Calculated properties

Experimentally, CoO (Fm-3m) has a formation enthalpy of -237.9 kJ/mol. CoO (F-43m, cubic) was studied in r2SCAN+U, where its enthalpy of formation equals -1.23 eV/atom.
cubic BaSnO3 (Pm-3m) was studied in HSEsol, where its enthalpy of formation equals -2.37 eV/atom.
GdSc2Be3Si3 (P-6m2) was studied in r2SCAN meta-GGA, where its enthalpy of formation equals -0.63 eV/atom.
NaCaNi2F7 (Imma, orthorhombic) was studied in r2SCAN+U, where its enthalpy of formation equals -2.96 eV/atom.